DFT results

formula  case  method  remark  O 1s binding energy shift in the initial-state approximation, relative to the O mean in the pristine film [eV]  initial-state ΔBE(O 1s) vs. the same atom without the defect [eV]
a-InGaZnO4  O atom (bonded to 2 In and 1 Zn; 3.22 Å from the defect) at an O vacancy holding one H (charge +1; as H on metal; the missing O was bonded to 2 In and 1 Ga; nearest metals Ga at 1.8 Å, In at 2.2 Å, In at 3.0 Å, Ga at 3.7 Å and Ga at 3.7 Å)  r²SCAN  not checked against measurements; a learned potential made the glass; without the cell's charged background, about 0.2 eV higher per unit of positive charge; with the core hole its sign may differ  -0.32  0.30